Computed values

When an O atom (neighbours Zn at 1.83 Å (which has 3 O), Zn at 1.94 Å (4 O), In at 2.03 Å (5 O)) in low-density a-InGaZnO4 model with ρ = 4.75 g·cm⁻³ (defect-free, quenched sample 2) is calculated with LAK ΔSCF on r2SCAN geometries (remark: not checked against measurements; a learned potential made the glass), the O 1s binding energy relative to the average for oxygen in the defect-free film is -0.65 eV. We ran ωB97M-V/SMD//B3LYP-D4 with 12 explicit outer waters plus a DLPNO-CCSD(T) correction found without them on the aqueous equilibrium [Pt(OH)(H2O)3]⁺ ⇌ [Pt(OH)2(H2O)2] + H⁺ (remark: the same calculation in ωB97M-V/SMD missed its lab check; the method's mean absolute error on like measurements is 1.9 log units) and found that its pK_a at 25 °C is 4.9. We ran RPBE on the Σ3 [1-10] (441)/(225) asymmetrical tilt grain boundary in bcc tantalum (remark: not checked against measurements; a lower structure may exist; may depend on the cell's size) and found that its interfacial work of separation is 3.92 J m⁻². We ran r2SCAN on r2SCAN+rVV10 geometries on a surface O atom (bonded to Si, and to Hf of the adsorbate; 0.3 Å below the adsorbate-free surface's top heavy atom) beside the adsorbed product of the step O-HfI3* + H2S → O-HfI2(SH)* + HI (earlier: HfI4 binds at O-H and loses I as HI) on α-cristobalite SiO2(101) surface with 4.9 single silanol groups per nm² (coverage 0.61 per nm²) (remark: the product may have lower forms) and found that its Bader charge on O in the ground state is -1.43 e and its Q_Bader of O (final state, incl. core-hole charge) is -0.83 e.